First-principles data

Pt$_2$O$_3$ (diplatinum trioxide) [Ama2] by DFT (r2SCAN) (remark: the magnetic order is undecided) => largest atomic magnetic moment 0.37 μ_B, saturation magnetization 0.20 T, unsigned degree of spin polarisation at E$_F$ 58 %, energy by which FM order is favored over the best competing order 0.1 meV per magnetic atom